crystal; symmetry; case; theory; remark; result
SrNi4In2; I4/mcm; -; HSEsol; -; density of electronic states g(E) within roughly 0.4 eV on either side of the Fermi level 0.540 states/eV per atom
YAgS2; P3m1; -; DFT (r2SCAN); -; bulk modulus B 66 GPa
delta-TiN; -; sodium at the titanium position, on 1 of 27 sublattice sites; PBEsol+DMFT; -; "largest lasting magnetic moment of any d shell in the paramagnetic regime 0.107 Bohr magnetons; largest equal-time local magnetic moment of any d shell 1.428 Bohr magnetons"
Ti2V2GeSi; P4mm; -; DFT (r2SCAN); -; "unit-cell parameter a 3.548 Å; lattice parameter c 6.987 Å"
Pd2AuBi4; R-3m; neutral palladium-on-gold antisite defect, pure-element reservoirs, 28-atom supercell; DFT (r2SCAN); -; energy of formation -0.29 eV
Ga3PAs2; C2221; (110) surface, 5.3 Å film; DFT (r2SCAN); doubtful: the cells may differ in a second way, such as a distortion that only some of them made, so their differences needn't come from the stated change; electron affinity (EA) 3.46 eV
Cd2HgTe3; Cmc21; -; DFT (r2SCAN); -; "ρ 6.321 g/cm3; mean nearest-neighbour distance 2.840 Å; unit-cell parameter a 13.90 Å; b lattice parameter 8.027 Å; lattice parameter c 7.610 Å; mean nearest-neighbour (NN) distance of cadmium for a coordination number of 4 2.840 Å"
SrRhGe3; I4mm; (100) face, 4.4 Å thick; DFT (LDA); -; calculated bandgap 0.00 eV
Hf8Al3GaN4; R-3m; -; DFT (r2SCAN); -; mean atomic volume 15.5 Å³/atom
Mn3FeC4; Pmm2; -; PBEsol+DMFT; -; "largest lasting magnetic moment of any d shell in the paramagnetic regime 1.102 Bohr magnetons; largest equal-time local magnetic moment of any d shell 2.181 Bohr magnetons; effective mass enhancement 2.319"
Fe2RhAu; I4/mmm; (100) surface, 5.7 Å film; AM05; -; "density of electronic states g(E) within roughly 0.2 eV on either side of the Fermi level 0.832 states/eV per atom; spin polarization around the Fermi energy -57.97 %; largest local magnetic moment (spin contribution) 3.138 Bohr magnetons"
Hf4IrAs; P4/mcc; (101) face, 8.4 Å thick; r2SCAN+rVV10; -; γ_surf 2.13 J m-2